Formula  Case  Method  Remark  E_int at R = 3 Å [eV]  E_int at R = 3.25 Å [eV]  E_int at R = 3.5 Å [eV]
pair of neutral Kr and Tl atoms in vacuum  lowest electronic state found, relative to the separated-atom limit  scalar-relativistic LDA  not checked against measurements; lacks spin-orbit coupling, which matters here  -0.073  -0.123  -0.114